Computed values

Calculations on an O atom (neighbours Ga at 1.92 Å (which has 4 O), Ga at 1.94 Å (4 O), In at 2.34 Å (5 O), In at 2.38 Å (6 O); 3.14 Å from the defect) at an O vacancy with two H 2.4 and 2.7 Å away (charge +1; as H2; the missing O was bonded to 1 In, 1 Ga and 1 Zn; the metals nearest to the vacant site are Ga at 2.0 Å, Zn at 2.0 Å, In at 2.9 Å, Ga at 3.1 Å and Ga at 3.2 Å) in amorphous indium gallium zinc oxide with an atomic ratio of In:Ga:Zn = 1:2:1 with LAK on r2SCAN geometries (remark: a learned potential made the glass; this form is never the stable one in HSE06) yield a l = 0 component of the spin population in the atom's PAW augmentation sphere of 0.004 electrons and an atomic p spin population (PAW sphere) of 0.047 electrons.
Calculations on a freestanding (100) thin film (t = 0.45 nm) of cubic HfN (No. 225) (2-atomic-layer-thick film) with PBEsol + non-self-consistent spin-orbit coupling on rescaled r2SCAN geometries yield a N(EF) of 0.492 states/(eV atom).
With r2SCAN+rVV10//rev-vdW-DF2, we obtain for the surface reaction CHOH_ads → COH_ads + H_ads on tetragonal MoSi2(110) terminated by both Mo and Si atoms (remark: not checked against measurements) a reaction energy for separately adsorbed reactants and products of -0.34 eV.
Calculations on Zn+Ge co-substituted GaN in the zinc blende structure (cation site fractions: Zn 12.5%, Ge 12.5%) (fully relaxed, single Ga36Zn6Ge6N48 SQS) with DFT (r2SCAN) (remark: not checked against measurements) yield a relative energy (wurtzite phase = 0) of -20.2 meV per formula unit.
With HSE06 ΔSCF on r2SCAN geometries, we obtain for an O atom (neighbours Ga at 1.86 Å (which has 5 O), Ga at 1.90 Å (5 O), In at 2.27 Å (6 O)) in amorphous indium gallium zinc oxide with an atomic ratio of In:Ga:Zn = 3:2:1 (quenched sample no. 8, free of defects) (remark: not checked against measurements; a learned potential made the glass) an O 1s core-level shift (CLS) from the mean O binding energy in the pristine film of -0.53 eV.
Calculations on cubic AuAl2 (No. 225) (fluorite, sheared on the (111) plane in the [11-2] direction, all other stresses relaxed to zero) with DFT (r2SCAN) (remark: past the first instability in r2SCAN) yield a true stress in shear at 21% strain of 9.66 GPa, a true stress in shear at 24.5% strain of 9.91 GPa, a true stress in shear at 28% strain of 9.71 GPa and a true stress in shear at 31.5% strain of 8.41 GPa.
Calculations on the reactant complex of the gas-phase insertion MoCl5 + SiHCl → Mo(SiHCl2)Cl4 (doublet) with ωB97X-D3(BJ) yield a Mo-Cl bond length (bond that breaks during the reaction) of 2.58 Å, a molybdenum-chlorine bond order from Mayer analysis for the bond that the reaction breaks of 0.50, a separation of the molybdenum and silicon atoms between which the reaction forms a bond of 3.16 Å, a Mayer bond index of the Mo-Si bond that the reaction creates of 0.25, a separation of the silicon and chlorine atoms between which the reaction forms a bond of 2.19 Å and a Mayer bond index of the Si-Cl bond that the reaction creates of 0.83.
With ωB97X-D3(BJ), we obtain for the pre-reactive complex of the gas-phase protonolysis reaction WO2Cl2 + CH3CH(CH3)OH -> WO2(CH3CH(CH3)O)Cl + HCl (2S+1 = 1) a W-Cl bond length (bond that breaks during the reaction) of 2.35 Å, a tungsten-chlorine bond order from Mayer analysis for the bond that the reaction breaks of 0.88, a H-O bond length (bond that breaks during the reaction) of 0.97 Å, a hydrogen-oxygen bond order from Mayer analysis for the bond that the reaction breaks of 0.92, a separation of the tungsten and oxygen atoms between which the reaction forms a bond of 2.23 Å and a Mayer bond index of the W-O bond that the reaction creates of 0.36.
With LAK on r2SCAN geometries, we obtain for Be-doped AlP (F-43m, 6.25% of Al sites substituted, 1.5×10²¹ cm⁻³) (neutral dopants arranged periodically, fixed undoped r2SCAN cell, without spin-orbit interaction) (remark: the same calculation in HSE06 missed its lab check) a rigid-band optical mass of the undoped host at the same hole density of 0.692 m0 and a bare plasma energy for the same number of holes in the rigid bands of the undoped host of 1.74 eV.
With hybrid DFT (HSE06), we obtain for a gold-on-zirconium substitution (Au_Zr) in m-ZrO2 (total spin moment of 1 μB in the 0 charge state and 0 μB in the -1 charge state) (remark: one charge is never the lowest (negative U); such energies were too low in their lab check) a vertical emission energy for radiative capture of an electron by the defect in charge state 0 of 2.69 eV.
With LAK + Landauer transport, we obtain for H solute at the Σ = 7 (111) twist boundary in face-centred cubic Cu (interstitial segregant, 0.86 atoms/nm² of boundary) (remark: the same calculation in r2SCAN missed its lab check on pure metals' clean boundaries; the solute changed the boundary's structure; may not be converged) a solute-induced increase in specific grain boundary resistance of 0.005 fΩ m², a resistance-area product of 0.110 fΩ m², a mean probability of electron backscattering at the interface of 10.9 % and a G/A (Landauer) of 0.9939 ×10¹⁵ S/m².
With ωB97M-V/SMD//B3LYP-D4 with no outer waters, we obtain for the aqueous conversion of [Hf(H3SiO4)2(OH)3(H2O)]⁻ (octahedral, singlet, ligand bound by 2 O, protonated at O ×6) to [Hf(H3SiO4)2(OH)3]⁻ (trigonal bipyramidal, singlet, ligand bound by 2 O, protonated at O ×6) (balanced by liquid water; ligand, in any protonation state: silicate) (remark: not checked against measurements) a ΔG⦵ at 25 °C of 19.4 kJ mol⁻¹.
Calculations on a freestanding anatase-phase (I41/amd) TiO2 nanosheet with (101) faces and 6 cation layers (2x1 cell, bare film, In-doped at 2 Ti sites with 1 O vacancy, cell area 39 Å², dopants in the 2nd cation layer) with r2SCAN+rVV10 (remark: not checked against measurements; the k-mesh can miss a band edge) yield an ionisation energy at the face closer to the dopants of 7.08 eV, an energy from the valence band maximum to the vacuum level at the far face of 7.58 eV, an electron affinity of the surface near the dopants of 4.49 eV, a depth of the conduction band minimum below the vacuum level of the far face of 4.98 eV and a calculated bandgap energy (counting any surface states) of 2.60 eV.
Calculations on a gadolinium-on-carbon substitution (Gd_C) in 4H-SiC (4H crystal, defect of charge +2 and spin 2S = 1, Gd sitting off the k-type C lattice site) with DFT (r2SCAN) yield a Gd off-site displacement Δr of 0.98 Å.
With HSE06 on r2SCAN geometries, we obtain for Ge_As substitutional defect at a 90° Shockley partial with As core in cubic BAs (No. 216) (Burgers vector 1/6⟨112⟩, line along ⟨110⟩, glide plane (111), core structure: glide set, with the double-period reconstruction, one defect per 13.5 Å of line) (remark: the same calculation in r2SCAN missed its lab check in Si; the clean core has a lower form, which was corrected for; includes the potential of a charged line, which depends on the cell) a defect–dislocation interaction energy at defect charge q = -1, with attraction counted as positive of 1.22 eV.
Calculations on an In atom (with a share of the trapped electrons; neighbours O at 2.10, 2.16, 2.21 and 2.27 Å; nearest metal Ga at 2.73 Å; 1.8 Å from the defect) at an O vacancy (charge 0; the missing O was bonded to 2 In and 1 Ga; nearest metals Ga at 1.6 Å, In at 1.8 Å, In at 2.5 Å, In at 3.3 Å and In at 3.5 Å) in amorphous indium gallium zinc oxide with an atomic ratio of In:Ga:Zn = 4:1:1 with DFT (r2SCAN) (remark: not checked against measurements; a learned potential made the glass; with the core hole its sign may differ) yield an In 1s binding energy shift without final-state effects, relative to the In average in the defect-free film of 0.31 eV and a ΔEB(In 1s, initial state) with respect to the same site in the defect-free cell of 0.27 eV.
With HSE06 on r2SCAN geometries, we obtain for an O atom (bonded to 1 Ga and 2 Zn; 3.50 Å from the defect) at an O vacancy (charge 0; the missing O was bonded to 1 Ga and 3 Zn; nearest metals Zn at 1.7 Å, Zn at 1.8 Å, Zn at 1.9 Å, Ga at 3.0 Å and Zn at 3.2 Å) in amorphous Ga-Zn oxide (Ga:Zn = 1:2) (remark: such values missed their lab check; a learned potential made the glass; includes a lasting rearrangement of the glass; the sign means little, as η is near 1) a ¹⁷O QCC (C_Q) of 3.81 MHz.
Calculations on the vacancy–beryllium complex (v_N–Be_Ga) in GaN (charge +2, Cs symmetry, local vibrational mode: the 3rd highest of 5, in a phonon gap) with PBEsol at r2SCAN's lattice (remark: its lab check passed, but had no case like this) yield a harmonic frequency ω of 453 1/cm.
With optB88-vdW//rev-vdW-DF2, we obtain for *HCHO → *HCO + *H on Mo(110) predosed with iodine to 6.2 atoms nm⁻² (cell cross-section 1.12 nm^2) (remark: not checked against measurements) a reaction energy for separately adsorbed reactants and products of -0.49 eV.
With HSE06 ΔSCF on r2SCAN+rVV10 geometries, we obtain for a Si atom (in F2Si; bonded to 2 F, and to O and Si of the surface) of reacted SiF2 (turned into F2HOSi (with OH from the slab, on Si)) on Si(100)-(2×1), with one OH and one H on each dimer, and every OH on the same side of the row (coverage 0.85 per nm²) (remark: not checked against measurements; the surface is metastable, as it has a lower form; other products may be lower) a XPS chemical shift of Si 2p3/2 vs. Si bonded to 2 F in SiF2(g) of -3.50 eV.
With hybrid DFT (HSE06), we obtain for Pt on Hf's site in HfZrO4 (P-1) (an ordered alloy) a dNN(Pt–O) at q = -2 of 1.96 Å, an off-centre displacement of the Pt atom at charge -2 of 0.85 Å, a dNN(Pt–O) at q = -4 of 1.91 Å and an off-centre displacement of the Pt atom at charge -4 of 1.41 Å.
Calculations on a Ga atom (bonded to 4 O; 2.21 Å from the defect) at an O vacancy with one H 3.4 Å away (charge -1; as H on metal; the missing O was bonded to 3 In and 1 Ga; the metals nearest to the vacant site are Ga at 1.5 Å, Zn at 1.9 Å, Ga at 2.2 Å, Zn at 3.2 Å and Ga at 3.3 Å) in a-InGaZnO4 with LAK on r2SCAN geometries (remark: such values missed their lab check; a learned potential made the glass; metals trap two of the electrons, and in HSE06 such forms are almost never as stable as charge +1) yield a ⁷¹Ga quadrupolar coupling constant C_Q of 24.5 MHz.
With r2SCAN on r2SCAN+rVV10 geometries, we obtain for a W atom (in F5W; bonded to 5 F, and to 2 O of the surface) of reacted WF6 (split into F5W (on Ga and O) and F (on Ga)) on clean β-Ga2O3(010) slab (areal coverage of 0.73 per square nanometer) (remark: the surface is metastable, as it has a lower form; other products may be lower; less sure, as electrons probably drifted into a level that the hole pulls down) an atoms-in-molecules (AIM) charge on W with the core vacancy present and its charge counted of 3.06 e and a Bader electrons gained by the adsorbate upon core-hole creation (overestimates the charge transfer) of 0.72.
Calculations on substitutional N on an O site near the amorphous HfO2/amorphous InGaZn4O7 interface (distance to interface 2 = 1.7 Å, in a-HfO2, Hf coordination number 3) with hybrid DFT (HSE06) (remark: one site in one model; includes a wider rearrangement of the stack; not converged with the cell's size; its depth differs with its charge; this method missed its lab check) yield a Hubbard U of the defect level, U_eff, with q = +3 as the middle charge state of -1.10 eV, a Hubbard U of the defect level, U_eff, with q = +2 as the middle charge state of -0.41 eV and a Hubbard U of the defect level, U_eff, with q = +1 as the middle charge state of 0.91 eV.